1. N₂OSi₂, primary knock-on oxygen atom, sinoite structure, axes c < b < a, bonded to 2 Si, 200-atom cell at 0 K, kicked about 3° off [100], 18° from pointing at a bonded neighbour, on a line that passes 0.5 Å from the Si atom 1.6 Å ahead: r²SCAN molecular dynamics largest single-atom E_kin excluding the struck atom, following a recoil of 11.9 eV 5.9 eV, largest single-atom E_kin excluding the struck atom, following a recoil of 14.3 eV 7.1 eV, largest single-atom E_kin excluding the struck atom, following a recoil of 17.2 eV 8.9 eV, largest single-atom E_kin excluding the struck atom, following a recoil of 20.6 eV 10.7 eV, largest single-atom E_kin excluding the struck atom, following a recoil of 24.8 eV 13.1 eV, largest single-atom E_kin excluding the struck atom, following a recoil of 29.7 eV 15.7 eV
2. monoclinic O₂Zr, Al–Al complex (AlZr–AlZr), charge -1, spin 1/2, about C1 symmetry, nucleus: O with 1 Al at 1.92 Å and 1 Zr at 2.22 Å, with the most spin: PBEsol on HSE06 geometries (remark: this charge is never the stable one) a_iso(¹⁷O) -35.9 MHz, electron–nuclear dipolar coupling constant T for ¹⁷O (A∥ = A_iso + 2T) -91.6 MHz, ¹⁷O quadrupolar coupling constant C_Q -9.56 MHz, net spin within the atom's Voronoi cell 0.612 electrons
3. the reactant complex of the gas-phase ligand exchange CuI + AlH(CH3)2 → CuH + Al(CH3)2I, singlet: ωB97X-D3(BJ) Cu–I separation for the bond that undergoes scission in the reaction 2.44 Å, Mayer bond order of the reaction's scissile Cu–I bond 0.77, Al–H separation for the bond that undergoes scission in the reaction 1.58 Å, Mayer bond order of the reaction's scissile Al–H bond 0.95, d(Cu–H) for the bond formed by the reaction 3.38 Å, Mayer bond order for the copper–hydrogen bond established in the course of the reaction 0.00
4. interstitial hydrogen in amorphous indium titanium oxide (In:Ti = 5:1), charge -1, with H bonded to In at 1.90 Å, In at 2.00 Å, and 2.51 Å from the nearest O: DFT (r2SCAN) (remark: a learned potential made the glass; this method's wavenumbers just missed their lab check) highest-frequency H vibrational mode (harmonic) 1422 cm-1, net charge on H by Bader partitioning -0.47 e
5. free-standing (001) slab of tetragonal (P42/nmc) Hf₀.₅Zr₀.₅O₂ with 8 cation layers, indexed on a 3.6 × 3.6 × 5.2 Å cell, Hf and Zr in alternate planes, with 2 × (O replaced by 2 F) on each face per 26 Å² cell: one-shot HSE06 on r²SCAN+rVV10 orbitals and geometries (remark: not checked against measurements; it may have no barrier to the lower form; only metastable) γ_surf (mean of both faces, relative to the crystal and free HF and H2O at 0 K) -0.8 J m⁻², energy measured from bulk monoclinic (P21/c) and reservoirs of free HF and H₂O at 0 K -36.6 meV per cation, E_sub per substitution of 2 F for one O on the pristine slab, using HF and producing H₂O (negative when energetically favoured) -1.688 eV, change in ionization potential relative to the bare film (from the bulk VBM, averaged over both surfaces) 0.52 eV
6. wurtzite GaN (#186), F–Ge complex (FN–GeGa), net spin 0 μB at charge +3 and 1 μB at charge +2: DD-r²SCAN (remark: one charge is never the lowest (negative U); the pair isn't bound at some charges; one vibration describes it poorly; from an extrapolated curve; such values missed their lab check) Huang–Rhys factor in charge state +2, starting from the geometry of charge state +3 56
7. ZrO₂ with the monoclinic P21/c structure and dual cation substitution by Ba (3.12%) and Mo (3.12%), stress-free, one quasi-random Zr30BaMoO64 cell: DFT (PBEsol) (remark: not checked against measurements) mean optical dielectric constant 5.48
8. Si on C's site near the interface of nitrided SiO2 on the polar faces of 4H-SiC, 3.8 Å into the 4H-SiC from interface 1, the Si face, (0001), of 4H-SiC against nitrided SiO2, at a site bonded to 4 Si: hybrid DFT (HSE06) (remark: one site in one model; this method missed its lab check) thermodynamic charge-state transition energy (+1/0) measured from the valence band top of 4H-SiC 0.29 eV, depth of the +1/0 charge transition level below the conduction band edge of 4H-SiC 2.84 eV, (+1/0) charge transition level above the VBM of amorphous SiO₂ 2.81 eV, energy from the +1/0 transition level up to the amorphous SiO₂ CBM 4.67 eV
9. zincite (OZn), Mg–Si complex (MgZn–SiZn), charge +2, Cs symmetry, local vibrational mode: the 7th highest of 9 found about its light atoms, in a phonon gap: DFT (r2SCAN) (remark: further local modes may be missing) mode kinetic energy fraction on the defect Mg 0.27, fractional contribution to the kinetic energy of the mode from one oxygen atom located 1.67 Å from the defect silicon 0.12, KE(O)/KE(mode) for O at 1.66 Å from defect Si (higher ratio of 2 such atoms) 0.08, fractional contribution to the mode's kinetic energy from the smaller contributor of 2 oxygen atoms 1.66 Å from the defect's silicon 0.07, KE(O)/KE(mode) for O at 1.94 Å from defect Mg (higher ratio of 2 such atoms) 0.07, fractional contribution to the mode's kinetic energy from the smaller contributor of 2 oxygen atoms 1.94 Å from the defect's magnesium 0.07
10. the aqueous oxidation of the Si-P bond of SiH2(OH)-PH2 (a cluster model of phosphorus-doped silicon) by H2SO5, 3 further explicit waters, etchant at 1 mol/L, its parts already together, multistep oxidation: PBE0-D3(BJ)/SMD//B3LYP-D4 (remark: this method missed its lab check) G(reactant complex) − G(separated reactants) at 25 °C 12.3 kJ mol⁻¹, Gibbs energy of the first transition state relative to the separated reactants (P-O forms, O-O breaks and H transfer, 25 °C) 65.0 kJ/mol, Gibbs energy of the first intermediate relative to the separated reactants (with the bond whole after the oxidant has split, 25 °C) -317.1 kJ/mol, Gibbs energy of the second intermediate relative to the separated reactants (with the bond whole after the oxidant has split, 25 °C) -334.1 kJ/mol, Gibbs free energy of TS3 (Si–O bond formation with H transfer) relative to the separated reactants at 25 °C -318.2 kJ mol⁻¹, Gibbs energy of the third intermediate relative to the separated reactants (adduct after the oxidant has split, 25 °C) -337.7 kJ/mol
11. gaseous Ge(allyl)Cl3, name: (allyl)trichlorogermane: binary-encounter-Bethe (BEB) theory on G0W0 levels//ωB97X-D3(BJ) (remark: not checked against measurements) total electron-impact ionization cross section Q_ion(12 eV) 0.308 Å², total electron-impact ionization cross section Q_ion(15 eV) 2.71 Å², total electron-impact ionization cross section Q_ion(20 eV) 7.69 Å², total electron-impact ionization cross section Q_ion(30 eV) 14.6 Å², total electron-impact ionization cross section Q_ion(50 eV) 20.0 Å², total electron-impact ionization cross section Q_ion(70 eV) 20.8 Å²
12. a bilayer of GaSe-type GaInS2 (S-In-Ga-S from the bottom) on ZrS2 in AbC BaaB stacking, sites lettered from the bottom, anions in capitals, strained to a common lattice: HSE06 on r²SCAN+rVV10 geometries (remark: not checked against measurements) valence band edge vs. the vacuum level above the top surface (at 0.24 of the way along Γ→K) -6.578 eV, contribution of layer 1 from the bottom to the valence band maximum 24 %, contribution of layer 2 from the bottom to the valence band maximum 76 %, M-point conduction-band minimum (CBM) measured from the upper-surface vacuum level -4.670 eV, layer-projected weight of the conduction band minimum (CBM) on layer 1 from the bottom 99 %, layer-projected weight of the conduction band minimum (CBM) on layer 2 from the bottom 1 %
13. (101) surface of α-cristobalite SiO₂ with 4.9 Q³ silanols/nm², band of the Si-O stretch of OH bonded to Hf and Si (mixed with the bend of OH bonded to Si; motion of the slab's own bonds; one mode per cell) at the reacting site after the step O-HfCl3* + Me2NNH2 → O-HfCl2(NHNMe2)* + HCl (earlier: HfCl4 binds at O-H and loses Cl as HCl), 1.6 nm² cell: DFT (PBEsol) (remark: not checked against measurements; the product may have lower forms; rough, from few k-points) IR band intensity per simulation cell (sum over both field directions parallel to the surface) 150 km/mol
14. adsorbed CH₃CH → adsorbed CH₃C + adsorbed H on η2-CuAl(001) with Al/Cu termination, lattice axes labelled so that b < c < a: RPBE//rev-vdW-DF2 (remark: not checked against measurements) ΔE_r (each adsorbed species calculated separately) 0.62 eV
15. perovskite-phase BaTiO₃ with Nd occupying 6 of the Ba sites and Al occupying 6 of the Ti sites in 8 formula units, one quasi-random cell, stress-free, space group Ama2: r²SCAN+rVV10 (remark: not checked against measurements; 4f levels left out) O contribution to the valence band maximum 0.96, Ti weight at the conduction band minimum (CBM) 0.84, O weight at the conduction band minimum (CBM) 0.14
16. the product complex of the gas-phase ligand exchange RuOF4 + Al(CH3)2Cl → RuOClF3 + Al(CH3)2F, singlet: r²SCAN-D4//ωB97X-D3(BJ) (remark: not checked against measurements) 298 K enthalpy referenced to the isolated reactants -168.0 kJ mol⁻¹
17. amorphous In-Ga oxide (In:Ga = 3:1), O atom (bonded to 4 In; 3.96 Å from the defect) at interstitial H (charge -1; as a hydroxyl; nearest metals In at 2.5 Å, In at 2.5 Å, In at 2.6 Å, In at 2.8 Å and In at 3.2 Å): DFT (r2SCAN) (remark: such values missed their lab check; a learned potential made the glass; metals trap two of the electrons, and in HSE06 such forms are almost never as stable as charge +1; includes a lasting rearrangement of the glass) NQCC C_Q for ¹⁷O -2.14 MHz, EFG tensor asymmetry 0.67
18. reaction SiH₃Cl* → SiH₃* + Cl* on Si-terminated NiSi₂(111) precovered with 1.7 PF₃ per nm², 1.15 nm² cell: harmonic transition-state theory on optB88-vdW//rev-vdW-DF2 (remark: the same calculation in rev-vdW-DF2 missed its lab check on clean surfaces' barriers; an adsorbed state may be short-lived; only an estimate, as no saddle converged) log10 of the backward rate constant in site⁻¹ s⁻¹ at 300 °C and unit coverages -1.7
19. pristine aluminum (111) substrate, S atom (in F3S, which has no bond to the surface; bonded to 3 F) of reacted SF6 (split into F3S (with no bond to the surface) and 3 × F (on Al)), coverage 0.91 per nm²: RPBE ΔSCF on r²SCAN+rVV10 geometries (remark: not checked against measurements; other products may be lower; a charge-transfer final state, so the main line may lie higher) shift in S 2p3/2 core ionisation energy (binding energy plus adsorbate-free surface work function) relative to sulfur attached to 6 F in SF₆ gas -9.22 eV
20. *CH₃N(C)CH₂CH(CH₃)O + *O → *CH₃N(C)CH₂C(CH₃)O + *OH on Ni(111): optB88-vdW//rev-vdW-DF2 (remark: not checked against measurements) ΔE_r (each adsorbed species calculated separately) 0.60 eV
21. AlSc (#221), vacancy-mediated Sn diffusion, on Al's site, paired with a vacancy of Al: optB86b-vdW on r²SCAN geometries (remark: not checked against measurements; the whole cell distorts, so it may depend on the cell's size; an upper bound; activation energies built on it missed their lab check) migration barrier in all three dimensions 2.44 eV, energy of the highest solute–vacancy exchange transition state above the lowest-energy solute–vacancy pair 2.29 eV
22. non-crystalline In-Ga oxide of metal composition In:Ga = 1:2, O atom (bonded to 2 In and 1 Ga at 1.91 to 2.16 Å), defect-free, quenched sample 5: HSE06 on r²SCAN geometries (remark: such values missed their lab check; a learned potential made the glass) NQCC C_Q for ¹⁷O 6.16 MHz
23. NH₂/NH-terminated β-Si₃N₄(0001) (6.0 NH₂ nm⁻², 6.0 NH nm⁻²), reaction N-ZrCl3* + NH3 + NH3 → N-ZrCl2(NH2)* + NH3·HCl (co-reactant's ligand exchange; following N-H* + ZrCl4 → N-ZrCl3* + HCl; the grafted Zr is bonded to one N and three NH2 of the surface), 1.50 nm² cell: transition-state theory on ωB97M-V//r²SCAN+rVV10 (remark: r2SCAN+rVV10 missed its lab check on barriers; the products lie above the transition state) log k (base 10, s⁻¹) referenced to the adsorbed state, T = 100 °C 0.3, log k (base 10, s⁻¹) referenced to the adsorbed state, T = 200 °C 2.3, log k (base 10, s⁻¹) referenced to the adsorbed state, T = 300 °C 3.7, log k (base 10, s⁻¹) referenced to the adsorbed state, T = 400 °C 4.6
24. gas-phase ligand exchange B(CH3)3 + Si(CH3)3(N(CH3)2) → B(CH3)2(N(CH3)2) + Si(CH3)4: ωB97X-D3(BJ) new B–N bond length in the first product 1.41 Å, Mayer bond index for the B-N bond formed in the first product 1.37, Hirshfeld charge q(B) in the first product 0.17 e, new Si–C bond length in the second product 1.88 Å, Mayer bond order (MBO) of the newly formed Si–C bond in the second product 1.12, Hirshfeld charge on Si in the second product 0.39 e
25. amorphous In-Zn oxide (In:Zn = 1:1), O atom (bonded to 1 In and 3 Zn; 3.26 Å from the defect) at interstitial H (charge -1; as a hydroxyl; nearest metals Zn at 2.3 Å, Zn at 2.5 Å, In at 2.8 Å, Zn at 3.3 Å and In at 3.3 Å): HSE06 on r²SCAN geometries (remark: such values missed their lab check; a learned potential made the glass; it may ionize in a larger cell; metals trap two of the electrons, and in HSE06 such forms are almost never as stable as charge +1; the sign means little, as η is near 1) NQCC C_Q for ¹⁷O -1.92 MHz
26. cubic Y2O3 (Ia-3), Si on Y's site next to Zr on Y's site, charge 0, C1 symmetry, local vibrational mode: the highest of 3: HSE06 at r²SCAN's lattice (remark: its lab check passed, but had no case like this) ω_harm 762 cm-1
27. polar o-HfO₂ with 6.25% of the cations replaced by Ca and 3.12% of the O sites left vacant as compensation, (001) film at -2% biaxial strain, one quasi-random Hf30Ca2O62 cell, uniform polarization reversal with oxygen crossing the cation planes, through Pbcm: DFT (PBEsol) (remark: not checked against measurements) ΔE_sw (switching barrier) 131.6 meV per formula unit, energy difference between the reversed and initial states at fixed dopant positions -0.1 meV per formula unit, half of the polarisation reversal 2P_s along the c-axis 64.0 μC/cm²
28. Si₀.₅Ge₀.₅(100) with OH bound to the Si and H bound to the Ge of every dimer, alternately on either side of the row, recoil ejection of Si(OH) from the surface, kick along the outward normal to the group Si(OH) as a whole, which has 3 Si-Ge bonds to the surface and whose Si lies 2.10 Å below the highest atom, 1.22 nm² cell at 0 K, one trajectory after a recoil of 7.605 eV: r²SCAN molecular dynamics potential energy gained by the system at time 105.96 fs 5.59 eV, potential energy gained by the system at time 131.4 fs 5.95 eV
29. non-crystalline In-Ga oxide of metal composition In:Ga = 1:1, O atom (of a hydroxyl; neighbours Ga at 1.87 Å (which has 4 O), In at 2.16 Å (5 O); H at 0.996 Å; 1.0 Å from the defect) at interstitial H (charge +1; as a hydroxyl; nearest metals Ga at 2.3 Å, Ga at 2.5 Å, In at 2.7 Å, In at 2.8 Å and Ga at 3.3 Å): LAK on r²SCAN geometries (remark: such values missed their lab check; a learned potential made the glass; includes a lasting rearrangement of the glass) NQCC C_Q for ¹⁷O 6.03 MHz, EFG tensor asymmetry 0.41
30. V_O + H near the interface of amorphous SiO₂ on beta-Ga₂O₃(2̄01), 1.0 Å into the β-Ga2O3 from interface 1: TASK (remark: one site in one model; one charge is only metastable; the passivant doesn't stay bonded at the defect; its depth differs with its charge; the same calculation in HSE06 missed its lab check) (+2/+1) defect level above E_V of β-Ga₂O₃ -0.12 eV
31. Ge(100)-(2×1) in the aligned arrangement of SH and H, one of each per dimer, the SH all on the same side of the row, recoil ejection of H from the surface, kick along the outward normal to the H atom, which has 1 H-S bond to the surface and is outermost, 1.28 nm² cell at 0 K, one trajectory after a recoil of 4.562 eV: r²SCAN molecular dynamics height of the H atom above its initial position at 1.86 fs 0.54 Å, height of the H atom above its initial position at 3.95 fs 1.06 Å, height of the H atom above its initial position at 6.58 fs 1.53 Å, height of the H atom above its initial position at 11.15 fs 2.03 Å, height of the H atom above its initial position at 18.01 fs 2.52 Å
32. the second transition state in the aqueous cleavage of the Si-O bond of Si(OH)3-OSi(OH)2F (a cluster model of SiO2) by HF, 3 further explicit waters, etchant at 1 mol/L, associative path; at this point: H transfer: B3LYP-D4/C-PCM d(Si–O) for the bond to the leaving group 1.914 Å, magnitude of the unstable-mode frequency 328 cm-1